| Crystal | Symmetry | System | Method | Remark | Result | experimental value |
|---|---|---|---|---|---|---|
| 4H-SnS2 | P63mc | +1.5% shear strain between [1-100] and [11-20] | r2SCAN+D3(BJ) | - | energy relative to the unstrained cell 0.808 meV/atom; shear stress 0.747 GPa | - |
| MgTe | Pmmn | - | r²SCAN | - | lattice constant a 4.560 Å; lattice constant b 14.07 Å; lattice constant c 6.747 Å; density 3.497 g/cm³; mean distance to the nearest neighbour 2.786 Å | MgTe (phase not stated): density = 3.86 g/cm³ |
| Sn$_2$GeSTe$_2$ | P3m1 | under 2 GPa pressure | HSEsol | - | computed smallest direct gap 0.432 eV | - |
| Ta$_3$CN$_2$ | Ima2 | - | r²SCAN | - | density of states within about 0.4 eV of the Fermi level 0.213 states/eV per atom | - |
| Al$_3$B$_2$P$_3$As$_2$ | R3m | under biaxial strain of -1.5% in the (0001) plane | OFR2 | - | energy relative to the unstrained cell 5.374 meV/atom; mean in-plane stress, positive in tension -3.159 GPa | - |
| Ga$_4$AlSb$_3$As$_2$ | Imm2 | - | PBEsol | - | elastic Debye temperature 284.5 K | - |
| In$_5$NP$_4$ | I-4 | - | r²SCAN | - | lowest optical phonon at the zone centre (negative if imaginary) 75.11 cm⁻¹; mean lattice thermal conductivity at 300 K 36.16 W/(m K); lattice thermal conductivity across the c axis at 300 K 36.45 W/(m K); lattice thermal conductivity along the c axis at 300 K 35.57 W/(m K); mean lattice thermal conductivity at 300 K with a single isotope of each element 36.37 W/(m K) | - |
| Lu$_2$S$_2$O$_6$ClF | Pm | - | r²SCAN | - | density 4.431 g/cm³; mean distance to the nearest neighbour 1.752 Å; lattice constant a 5.033 Å; lattice constant b 6.761 Å; lattice constant c 6.247 Å; β of the conventional cell 95.55 ° | - |
| Rh$_2$AgIn | P4/mmm | - | PBEsol | - | lowest optical phonon at the zone centre (negative if imaginary) 142.1 cm⁻¹ | - |
| K2YO6I | Fm-3m | +3% biaxial strain in the (001) plane | PBEsol | without LO-TO splitting | highest zone-center phonon 746 cm-1 | - |
| BaCa$_3$Ir$_2$Ag$_2$N$_2$ | Fmmm | - | HSE06 | - | computed band gap 0.00 eV | - |
| Rh$_4$SiP | R-3m | - | r²SCAN | - | resistivity times mean free path, ρλ (along c) 7.193 10⁻¹⁶ Ω m² | - |
| PbSi4C | Imm2 | -1.2% uniaxial strain along [010] | PBEsol | - | lowest optical phonon at the zone centre (negative if imaginary) 61.99 cm⁻¹ | - |
| RbNa2SbO4 | I-42m | +3% biaxial strain in the (001) plane | r²SCAN | - | computed band gap 3.26 eV | - |
| MgHfN$_2$ | R-3m | -1.5% uniaxial deformation along [0001], cell otherwise fixed | HSE06 | - | computed smallest direct gap 3.145 eV | - |
| In$_4$GaAl$_3$P$_8$ | I-4m2 | - | PET-MAD-S 1.6+D3(BJ) (machine-learned potential) | - | shear modulus (Hill average) 37.58 GPa; Young's modulus (Hill average) 96.44 GPa; elastic constant C11 132.9 GPa; elastic constant C12 31.92 GPa; elastic constant C13 57.86 GPa; elastic constant C33 106.5 GPa | - |
| PtCd$_3$ | C2/m | - | PBEsol | - | lowest optical phonon at the zone centre (negative if imaginary) 47.06 cm⁻¹ | - |
| RbTlCuAuI4 | C2 | -1% uniaxial strain along [100] | PBEsol | - | volume 36.9 Å³/atom | - |
| Ru$_3$NiSi$_2$ | P-4m2 | - | r2SCAN+rVV10 | - | density of states within about 0.2 eV of the Fermi level 0.970 states/eV per atom | - |
| BaSeS | Cmcm | - | HSE06+D3 | - | computed smallest direct gap 2.117 eV | - |
| HfTiGe2O8 | Cmm2 | - | r2SCAN+rVV10 | doubtful: it includes the strain energy of another functional's geometry | formation energy -2.68 eV/atom | - |
| Al$_2$Ga$_2$SbAs$_3$ | Pmm2 | +1.5% (001) biaxial strain, out-of-plane dimension fixed | r²SCAN | - | energy relative to the unstrained cell 5.165 meV/atom; mean in-plane stress, positive in tension 2.193 GPa | - |
| Nb$_2$CN | P6$_3$/mmc | - | PBEsol | - | density of states within about 0.2 eV of the Fermi level 0.368 states/eV per atom | - |
| Mg$_4$Mn$_4$Si$_3$Ge | I4mm | +1% uniaxial strain parallel to [110] | r²SCAN | not the ground state | computed band gap 0.00 eV | - |
| AuGeP | P3m1 | - | SOGGA | - | formation energy 0.03 eV/atom | - |
| K$_2$CdSiSe$_4$ | I-4 | - | r2SCAN+D3(BJ) | without LO-TO splitting | highest zone-center phonon 416 cm-1 | - |
| Cu$_2$InGaSe$_2$Te$_2$ | C2 | under biaxial strain of +3% in the (001) plane | PBEsol | - | energy relative to the unstrained cell 14.33 meV/atom; mean in-plane stress, positive in tension 2.966 GPa | - |
| Hf$_3$Al$_2$B$_4$ | R32 | - | HSE06 | - | density of states within about 0.4 eV of the Fermi level 0.113 states/eV per atom | - |
| NiAu3In8 | Pm-3m | - | LDA | - | density of states within about 0.4 eV of the Fermi level 0.352 states/eV per atom; highest zone-centre vibration of the computed cell 191.6 cm⁻¹ | - |
| InAl3As2Sb2 | R3m | +3% biaxial strain in the (0001) plane | PBEsol | - | lowest optical phonon at the zone centre (negative if imaginary) 39.39 cm⁻¹ | - |
| BeAl$_2$SiN$_4$ | I-42m | - | PET-OMAD-S (machine-learned potential) | - | formation energy -1.39 eV/atom | - |
| CrMoSi$_4$C$_6$ | P3m1 | - | BLYP | - | magnetic moment 0.17 μB/atom | - |